First-principles data

Task: estimate the r²SCAN result for TaNbSi (space group #69).
Answer: density 10.35 g/cm^3, decomposition energy (negative if stable) 23 meV per atom, E_coh per atom 6.97 eV atom⁻¹ and electronic density of states at the Fermi level N(EF) 0.52 per eV per atom

Q: What does r²SCAN give for Mn₂MoSn (space group #139)?
A: The heat of formation is 0.07 eV atom⁻¹.